Computed values

Bi6Te5Se [P3m1]; HSE06+D3(BJ); computed band gap 0.14 eV
TiNbN2 [I41/amd], (001) surface, 8.6 Å film; DFT (LDA); computed band gap 0.00 eV
NiCr₂Te₄ (nickel chromium telluride) [C2/m]; DFT-PBE; lattice constant a 13.47 Å; lattice constant b 3.952 Å; lattice constant c 6.827 Å; density 7.050 g/cm³; mean distance to the nearest neighbour 2.691 Å; β of the conventional cell 119.2 °
V6BiSb3 [R3m]; MS2 (remark: doubtful: it includes the strain energy of another functional's geometry); energy of mixing from V3Sb2 and V3Bi2 in the R-3m structure 14.25 meV/atom
TiW₃Al₂C₂ (titanium tungsten aluminum carbide) [P3m1]; DFT-r2SCAN; volume 13.2 Å³ per atom
WMo₂ intermetallic [I4/mmm], (110) surface, 6.7 Å thick film; DFT-PBEsol; surface energy 3.37 J/m²
HfTiN₂ (hafnium titanium nitride) [P6̄m2]; DFT-PBEsol; bulk modulus 283 GPa
TiNbB₂ (titanium niobium boride) [Amm2], (010) surface, 9.8 Å thick film; DFT-r2SCAN; work function 3.90 eV
NaCd₃ intermetallic [Fm3̄m], neutral cadmium-site vacancy (next to 8 Cd), 32-atom simulation cell; DFT-PBE; density of states within about 0.4 eV of the Fermi level 0.337 states/eV per atom
WMo3Se2Te6, neutral Mo vacancy (next to 2 Mo, 1 Se and 5 Te) in a sheet, 24-atom cell; rVV10 (remark: doubtful); work function 5.10 eV
ScAl5N6 [Cm]; DFT-PBEsol; lattice constant a 11.46 Å; lattice constant b 3.173 Å; lattice constant c 7.481 Å
Mo₂S₃Se [P3m1], neutral molybdenum-site vacancy (next to 6 S), 24-atom simulation cell; PBE+D3(BJ) (remark: doubtful: the moment doesn't fit the electron count, so bands are partly filled on this k-mesh); net spin moment of the cell 1.812 μB; largest spin moment on one atom 0.241 μB
ZrTi₂ intermetallic [P6̄m2], (112̄0) surface, 9.4 Å thick film; SevenNet-l3i5 (machine-learned potential); surface energy 1.14 J/m²
MgZnO₂ (magnesium zinc oxide) [Cm], neutral oxygen-site vacancy (site 8 of 8), 32-atom simulation cell; HSE06@PBE; computed widest gap near the Fermi level 2.263 eV; computed gap between filled and empty levels 2.263 eV [lab value: Mg0.5Zn0.5O (alloy): band gap = 4.5 eV (film, metastable solid solution)]
trigonal Te, (0001) surface, 11.9 Å thick film; DFT-r2SCAN; work function 5.54 eV [lab value: Te (A8, P3121): work function = 4.73 eV (thermionic)]
VCoSi (vanadium cobalt silicide) [I4̄m2], neutral vanadium-site vacancy, -1% biaxial strain in the (001) plane of the ordered structure, 24-atom supercell; DFT-PBEsol (remark: doubtful: the moment doesn't fit the electron count, so bands are partly filled on this k-mesh); net spin moment of the cell 0.754 μB; largest spin moment on one atom 0.154 μB
InAlO₃ (indium aluminum oxide) [R3c]; DFT (LDA); computed band gap 2.44 eV
CsRbH₂ (cesium rubidium hydride) [R3̄m], (112̄0) surface, 11.0 Å thick film; HSE06@PBE; ionization potential 3.73 eV
corundum-type V₂O₃ [R3̄c], (0001) surface, 9.6 Å thick film; PET-OMat-S (machine-learned potential); surface energy 1.33 J/m²
Pt₃Pd₅Ge₄Si₄ [Pm]; PET-OMat-S (machine-learned potential); energy of formation -0.53 eV per atom
Ga₄In₄AsP₇ [Pm]; revTPSS; hole mass (harmonic mean over directions) 0.161 m_e
cuprostibite (Cu₂Sb), substitutional lead impurity at the antimony site, 12.5% Pb doping; DFT-r2SCAN; lattice constant a 4.007 Å; lattice constant c 6.078 Å; mean distance from the doped site to its 9 nearest neighbours 2.828 Å; change in volume per atom 0.679 %
WSTe [P3m1], substitutional phosphorus impurity at the tellurium site (site 1 of 4), 1/12 substitution; r²SCAN+D3(BJ) (remark: doubtful); density of states within about 0.4 eV of the Fermi level 0.178 states/eV per atom
MoTe₄Br [P1̄], ultrathin sheet, 1L nanosheet; HSE06@PBE; ionization potential 5.34 eV
Sb2Se25 [P1], close pair; DFT-PBEsol; shortest distance between the two Sb atoms 2.996 Å
In2PSb [R3m], neutral P-on-Sb antisite, 28-atom cell, from the pure elements; DFT-PBEsol; defect formation energy -0.40 eV
InGaAs₂ (indium gallium arsenide) [P3m1], (112̄0) surface, 4.2 Å thick film; DFT-PBE; ionization potential 5.40 eV
chalcopyrite GaAgSe₂ [I4̄2d], (110) surface, 8.4 Å thick film; DFT-r2SCAN; electron affinity 4.14 eV
orthorhombic perovskite GaLaO₃, (001) surface, 11.0 Å thick film; DFT-PBEsol; mean distance to the nearest neighbour 2.035 Å; distance between the film's outermost nuclei 10.12 Å; shortest distance between two atoms 1.889 Å
ZrSiO4 [I41/amd], (110) surface, 4.6 Å film; DFT (LDA); electron affinity 4.13 eV
TiO2-II [Pbcn], (001) surface, 9.8 Å film; Buckingham (force field); surface energy 1.90 J/m² [lab value: TiO2 (rutile, P42/mnm): mean surface energy = 2.2 J/m² (calorimetry)]
InGaAl₂O₆ (indium gallium aluminum oxide) [Cm], neutral oxygen-site vacancy (next to 1 Ga), 30-atom simulation cell; DFT-PBE; largest shift of a host atom 0.253 Å